{"compound": "InGaZnO4 (amorphous, initially bare) after O → S substitution at 1.7 nm⁻²", "system": "reaction O(surface) + 1/2 S2(g) → S(surface) + 1/2 O2(g), surface area of 1.16 nm² per cell", "method": "r²SCAN+rVV10", "remark": "not checked against measurements; one patch of a glass that a learned potential made", "average ΔE of reaction over the coverage range from zero to the present coverage [eV]": 0.28}
{"compound": "Cu(111) (clean surface)", "system": "surface Cu atom (bonded to 9 Cu, and to Si of the adsorbate; level with the adsorbate-free surface's top heavy atom; Cu-Cu 2.49 to 2.59 Å, Cu-adsorbate Si 2.28 Å) beside the adsorbed product of the step SiH2Cl2 → SiH2Cl* + Cl*, surface coverage 1.14 nm⁻²", "method": "r²SCAN ΔSCF on r²SCAN+rVV10 geometries", "remark": "its lab check passed, but had no case like this; the product may have lower forms", "Cu 2p3/2 core-level binding energy relative to E_F (calibrated against one experimental peak) [eV]": 933.11, "ΔBE(Cu 2p3/2) vs. the substrate peak [eV]": 0.31, "ΔBE_initial(Cu 2p3/2) vs. substrate peak [eV]": 0.48, "core-hole screening contribution to the Cu 2p3/2 BE shift relative to the substrate signal [eV]": -0.17}